DFT results

rhombohedral C3Si (11-20) [#160], thickness t = 5.7 Å by PBE → ⟨dNN⟩ 1.523 Å, film thickness measured between the outermost atomic centers 4.793 Å, closest atom–atom distance 1.389 Å